First-principles data

Calculations on Sc2Bi2Sb2Te9 in Cm (at 4 GPa) with rev-vdW-DF2 (remark: doubtful: the gap is so narrow that the bands may be inverted) yield an effective mass of electrons of 0.75 m0.

With HSE06, we obtain for Rb2NaNF6 in Fm-3m (constrained to the Cs2NaNF6 lattice) an effective mass of electrons of 1.42 m0.

Calculations on C4H8N2O2Se in P-1 (at 1.5 GPa) with HISS (remark: doubtful) yield an effective mass of electrons of 2.55 m0.

With HSEsol, we obtain for In2CS in I-42d an effective mass of electrons of 0.12 m0.

With r²SCAN, we obtain for brownmillerite Sr2In2O5 in Ima2 (under biaxial strain of +1.6% in the (100) plane, other dimensions fixed) an effective mass of electrons of 0.31 m0.

Calculations on AgGaS2 in P3m1 (-3% uniaxial deformation along [11-20]) with LDA (remark: doubtful: the cells may differ in a second way, such as a distortion that only some of them made, so their differences needn't come from the stated change) yield an effective mass of electrons of 0.37 m0.

Calculations on BaFeCoP2O8 in R3 with r²SCAN yield an effective mass of electrons of 3.84 m0.

Calculations on C4H7BrINS2 in Cc (-4.5% uniaxial strain along [100], other dimensions held) with rVV10 (remark: doubtful) yield an effective mass of electrons of 7.88 m0.

With r²SCAN, we obtain for K2SiBr6 in I4/m an effective mass of electrons of 0.50 m0.

With LDA, we obtain for PbSnS2 in Amm2 (constrained to the PbSnSe2 lattice) an effective mass of electrons of 0.14 m0.

With rVV10, we obtain for CIN in R3m an effective mass of electrons of 0.92 m0.

Calculations on SnWO5 in C2 with MS2 yield an effective mass of electrons of 1.29 m0.